DFT results

crystal	system	method	remark	result
W at the coincidence interface of Rh(111) with Ti(0001)	substituting on the most open Rh site, one solute atom per 1.00 nm², matched at 16:13 surface cells, rotated by 13.9°, Ti strained by 1.6% and 1.6%	r²SCAN	not checked against measurements; an idealized interface, with no sites tried inside the Ti	energy change on moving the solute from a substitutional site in bulk Rh to the segregation site 1.43 eV
Ge at the Σ5 (001) twist grain boundary in fcc Rh	one solute atom per 0.72 nm²	PBEsol	the same calculation in r2SCAN missed its lab check	solute segregation energy to the lowest-energy site from a substitutional site in bulk Rh (negative if bound) -0.58 eV
Zr at the Rh(111)/TiN(111) coincidence interface with N-terminated TiN	area per solute 1.00 nm², supercell with 16:13 surface cells, rotation angle 13.9°, in-plane strains in TiN of -0.4% and -0.4%	RPBE	not checked against measurements; an idealized interface, with no sites tried inside the TiN	solute segregation energy to the lowest-energy site from a substitutional site in bulk Rh (negative if bound) -1.54 eV
Pt segregant at the Al-terminated Rh(111)/α-Al₂O₃(0001) coincidence interface	area per solute 0.75 nm², supercell with 3:1 surface cells, rotation angle 30°, in-plane strains in Al₂O₃ of -2.2% and -2.2%	PBEsol	not checked against measurements; an idealized interface, with no sites tried inside the Al2O3; the cell's two interfaces act on each other across the thin layer	solute segregation energy to the lowest-energy site from a substitutional site in bulk Rh (negative if bound) 0.02 eV
Rh(111)/double-layer graphene coincidence interface containing Mg	solute density one per 0.81 nm², 13:16 coincidence cell, 13.9° rotation, graphene strained by -1.6% and -1.6%	r2SCAN+rVV10	not checked against measurements; an idealized interface, with no sites tried inside the graphene	solute segregation energy to the lowest-energy site from a substitutional site in bulk Rh (negative if bound) -0.62 eV
Ru at the Rh/TaN coincidence phase boundary, (111) plane of Rh against the N-terminated (0001) plane of WC-type TaN	substituting on the most open Rh site, one solute atom per 1.00 nm², matched at 16:13 surface cells, rotated by 13.9°, TaN strained by 1.5% and 1.5%	r²SCAN	not checked against measurements; an idealized interface, with no sites tried inside the TaN	energy change on moving the solute from a substitutional site in bulk Rh to the segregation site -0.05 eV
In segregant at the O-terminated Rh(111)/SiO₂(0001) coincidence interface (SiO₂ as α-quartz)	area per solute 0.81 nm², supercell with 13:4 surface cells, rotation angle 13.9°, in-plane strains in SiO₂ of -1.5% and -1.5%	RPBE	not checked against measurements; an idealized interface, with no sites tried inside the SiO2	solute segregation energy to the lowest-energy site from a substitutional site in bulk Rh (negative if bound) -1.08 eV
Ta at the coincidence-site interface formed by Rh(111) and wurtzite-type AlN(0001̄) with N termination	area per solute 0.75 nm², supercell with 4:3 surface cells, rotation angle 30°, in-plane strains in AlN of -0.1% and -0.1%	PBEsol	not checked against measurements; an idealized interface, with no sites tried inside the AlN	solute segregation energy to the lowest-energy site from a substitutional site in bulk Rh (negative if bound) -0.89 eV
Pd at the Rh/β-Si₃N₄ coincidence phase boundary, (111) plane of Rh against (0001) plane of β-Si₃N₄	substitutional on Rh (1.2 Å from the interface plane, one solute per 1.56 nm²), 25:3 commensurate cells, misorientation 30°, Si₃N₄ strains 2% and 2%	r²SCAN	not checked against measurements; an idealized interface, with no sites tried inside the Si3N4	energy change on moving the solute from a substitutional site in bulk Rh to the segregation site -0.17 eV